Simulation summary

With DFT-r2SCAN, we obtain for dilute-limit Sn incorporation in Fe5Ir4 [I4/mmm] a heat of solution of Sn of 0.24 eV, a heat of solution of Sn at saturation of 0.55 eV and a change of volume by one atom of Sn of 5.4 Å³. With vdW-DF-cx, we obtain for Bi4SiSe7 [P-3m1] a density of 7.29 g/cm³ and an energy above competing phases of 74 meV/atom. Calculations on MgCd3S4 [Pmn2_1] with DFT-HSE06 yield a computed band gap of 2.78 eV. With r2SCAN+D4, we obtain for Zn8MoP8Se7S16 [Cm] a bulk modulus of 24 GPa.